{"formula": "Ga2Y2Ge2N", "sg": "I4/mmm", "case": "at 5 gigapascals", "xc": "DFT (PBEsol)", "density of states within about 0.2 eV of the Fermi level [states/eV per atom]": 0.415}
{"formula": "RhCsS2", "sg": "R3m", "xc": "r2SCAN meta-GGA", "bulk modulus [GPa]": 69}
{"formula": "MoZnF6", "sg": "P4/mmm", "case": "ordered, space group P4/mmm, 33% unlike pairs", "xc": "DFT (PBEsol)", "theoretical band gap [eV]": 0.00}
{"formula": "In9Cu3SrBa2", "sg": "Fmm2", "xc": "r2SCAN meta-GGA", "density [g/cm³]": 6.779, "mean distance to the nearest neighbour [Å]": 2.828, "lattice constant a [Å]": 6.663, "lattice constant b [Å]": 19.93, "lattice constant c [Å]": 11.70, "mean distance from the Cu site to its 5 nearest neighbours [Å]": 2.681}
{"formula": "TaHf2Cu6As6", "sg": "P-31m", "xc": "PET-MAD-S 1.6 (machine-learned potential)", "remark": "without LO-TO splitting", "top optical phonon [cm⁻¹]": 261}
{"formula": "NbScN2", "sg": "P-6m2", "xc": "r2SCAN meta-GGA", "density of states within about 0.4 eV of the Fermi level [states/eV per atom]": 0.181, "energy relative to the P63/mmc order [meV/atom]": 181.2}
{"formula": "B2 SnTe", "case": "at 2 gigapascals", "xc": "r2SCAN meta-GGA", "density of states within about 0.2 eV of the Fermi level [states/eV per atom]": 0.638, "mean Fermi velocity [10⁵ m/s]": 8.080}
{"formula": "ZnTlSbBr6", "sg": "P312", "xc": "vdW-DF3-opt2", "mean electron mass [electron masses]": 1.06}
{"formula": "Mn6C2O", "sg": "P-421m", "xc": "HSE06 hybrid DFT", "remark": "doubtful: it includes the strain energy of another functional's geometry", "energy relative to the P42/mnm order [meV/atom]": -46.36}
{"formula": "ZrRe2Pd9", "sg": "P4/mmm", "xc": "r2SCAN meta-GGA", "density of states within about 0.4 eV of the Fermi level [states/eV per atom]": 0.437, "spin polarisation near the Fermi level [%]": 61.20, "largest spin moment on one atom [μB]": 2.140}
{"formula": "CO2", "sg": "Cmce", "case": "at 2 GPa", "xc": "rVV10", "hole mass (harmonic mean over directions) [m_e]": 2.375}
{"formula": "NaLuTe2", "sg": "R-3m", "xc": "rSCAN", "remark": "doubtful: it includes the strain energy of another functional's geometry", "energy of formation [eV per atom]": -1.49}
{"formula": "TeBr", "sg": "P-1", "xc": "DFT-LDA", "mean electron mass [electron masses]": 0.28}
{"formula": "Pb4H6Cl10Si4", "sg": "P-1", "case": "at 3 gigapascals", "xc": "GLLB-SC", "mean electron mass [electron masses]": 0.69}
{"formula": "YGe2", "sg": "I4_1/amd", "xc": "r2SCAN meta-GGA", "energy of formation [eV per atom]": -0.58}
{"formula": "ordered Ge0.5Si0.5C", "sg": "R3m", "case": "at 3 gigapascals", "xc": "TASK", "density of states within about 0.2 eV of the Fermi level [states/eV per atom]": 0.153}